First-principles data

Cs2Tl3InBr6 in C2/m / r²SCAN+rVV10 shifted to the HSE06 gap / direct absorption onset at α = 1 μm⁻¹: 3.15 eV / calculated absorption onset energy minus bandgap: 0.02 eV / direct absorption onset at α = 10 μm⁻¹: 3.87 eV / direct absorption coefficient at 589 nm: 0.00 per μm / η_max of an ideal 0.5 μm thick solar cell (direct transitions only): 3.0 %
Gd2WO6 in P2/c / r²SCAN shifted to the HSE06 gap / direct absorption onset at α = 1 μm⁻¹: 4.89 eV / calculated absorption onset energy minus bandgap: 0.15 eV / direct absorption onset at α = 10 μm⁻¹: 5.11 eV / direct absorption coefficient at 589 nm: 0.00 per μm / η_max of an ideal 0.5 μm thick solar cell (direct transitions only): 0.0 %
Ag2HP3O9 in P-1 / r²SCAN shifted to the HSE06 gap / direct absorption onset at α = 1 μm⁻¹: 4.65 eV / calculated absorption onset energy minus bandgap: 0.71 eV / direct absorption onset at α = 10 μm⁻¹: 6.72 eV / direct absorption coefficient at 589 nm: 0.00 per μm / η_max of an ideal 0.5 μm thick solar cell (direct transitions only): 0.0 %
NaH2ICl8 in C2/m / r²SCAN+rVV10 shifted to the HSE06 gap / direct absorption onset at α = 1 μm⁻¹: 3.25 eV / calculated absorption onset energy minus bandgap: 0.13 eV / direct absorption onset at α = 10 μm⁻¹: 3.29 eV / direct absorption coefficient at 589 nm: 0.00 per μm / η_max of an ideal 0.5 μm thick solar cell (direct transitions only): 2.4 %
ZnSc2(SeO3)4 in Pc / r²SCAN shifted to the HSE06 gap / direct absorption onset at α = 1 μm⁻¹: 5.69 eV / calculated absorption onset energy minus bandgap: 0.03 eV / direct absorption onset at α = 10 μm⁻¹: 6.03 eV / direct absorption coefficient at 589 nm: 0.00 per μm / η_max of an ideal 0.5 μm thick solar cell (direct transitions only): 0.0 %
Li2CePuF8 in I-4 / r²SCAN+U shifted to the HSE06 gap / direct absorption onset at α = 1 μm⁻¹: 4.36 eV / calculated absorption onset energy minus bandgap: 0.65 eV / direct absorption onset at α = 10 μm⁻¹: 6.88 eV / direct absorption coefficient at 589 nm: 0.00 per μm / η_max of an ideal 0.5 μm thick solar cell (direct transitions only): 0.1 %
BaCrF5 in C2/c / r²SCAN+U shifted to the HSE06 gap / direct absorption onset at α = 1 μm⁻¹: 6.86 eV / calculated absorption onset energy minus bandgap: 1.87 eV / direct absorption onset at α = 10 μm⁻¹: 8.58 eV / direct absorption coefficient at 589 nm: 0.00 per μm / η_max of an ideal 0.5 μm thick solar cell (direct transitions only): 0.0 %
Ba2CaPbF8 in I4/mmm / r²SCAN shifted to the HSE06 gap with spin–orbit coupling / direct absorption onset at α = 1 μm⁻¹: 6.32 eV / calculated absorption onset energy minus bandgap: 0.52 eV / direct absorption onset at α = 10 μm⁻¹: 6.32 eV / direct absorption coefficient at 589 nm: 0.00 per μm / η_max of an ideal 0.5 μm thick solar cell (direct transitions only): 0.0 %
monoclinic ytterbium niobate / r²SCAN shifted to the HSE06 gap / direct absorption onset at α = 1 μm⁻¹: 4.60 eV / calculated absorption onset energy minus bandgap: 0.06 eV / direct absorption onset at α = 10 μm⁻¹: 4.68 eV / direct absorption coefficient at 589 nm: 0.00 per μm / η_max of an ideal 0.5 μm thick solar cell (direct transitions only): 0.0 %
CdMnBr4 in R-3m / r²SCAN+U+rVV10 shifted to the HSE06 gap / direct absorption onset at α = 1 μm⁻¹: 4.63 eV / calculated absorption onset energy minus bandgap: 0.72 eV / direct absorption onset at α = 10 μm⁻¹: 5.13 eV / direct absorption coefficient at 589 nm: 0.00 per μm / η_max of an ideal 0.5 μm thick solar cell (direct transitions only): 0.0 %
C26H22O10 in P-1 / r²SCAN+rVV10 shifted to the HSE06 gap / direct absorption onset at α = 1 μm⁻¹: 3.76 eV / calculated absorption onset energy minus bandgap: 0.02 eV / direct absorption onset at α = 10 μm⁻¹: 4.53 eV / direct absorption coefficient at 589 nm: 0.00 per μm / η_max of an ideal 0.5 μm thick solar cell (direct transitions only): 0.3 %
CuTa2O6 in P-1 / r²SCAN shifted to the HSE06 gap / direct absorption onset at α = 1 μm⁻¹: 4.16 eV / calculated absorption onset energy minus bandgap: 0.22 eV / direct absorption onset at α = 10 μm⁻¹: 4.21 eV / direct absorption coefficient at 589 nm: 0.00 per μm / η_max of an ideal 0.5 μm thick solar cell (direct transitions only): 0.0 %
Ba2ErBiO6 in C2/m / r²SCAN shifted to the HSE06 gap (remark: 4f levels left out) / direct absorption onset at α = 1 μm⁻¹: 4.04 eV / calculated absorption onset energy minus bandgap: 0.37 eV / direct absorption onset at α = 10 μm⁻¹: 4.41 eV / direct absorption coefficient at 589 nm: 0.00 per μm / η_max of an ideal 0.5 μm thick solar cell (direct transitions only): 0.1 %
K3SrMn2Cl9 in P-3m1 / r²SCAN+U+rVV10 shifted to the HSE06 gap / direct absorption onset at α = 1 μm⁻¹: 5.56 eV / calculated absorption onset energy minus bandgap: 0.15 eV / direct absorption onset at α = 10 μm⁻¹: 6.13 eV / direct absorption coefficient at 589 nm: 0.00 per μm / η_max of an ideal 0.5 μm thick solar cell (direct transitions only): 0.0 %
KTlI2 in R-3m / r²SCAN shifted to the HSE06 gap with spin–orbit coupling / direct absorption onset at α = 1 μm⁻¹: 3.44 eV / calculated absorption onset energy minus bandgap: 0.09 eV / direct absorption onset at α = 10 μm⁻¹: 3.88 eV / direct absorption coefficient at 589 nm: 0.00 per μm / η_max of an ideal 0.5 μm thick solar cell (direct transitions only): 1.6 %
CsLuBeSe3 in Cmcm / r²SCAN+rVV10 shifted to the HSE06 gap / direct absorption onset at α = 1 μm⁻¹: 3.08 eV / calculated absorption onset energy minus bandgap: 0.12 eV / direct absorption onset at α = 10 μm⁻¹: 3.91 eV / direct absorption coefficient at 589 nm: 0.00 per μm / η_max of an ideal 0.5 μm thick solar cell (direct transitions only): 3.4 %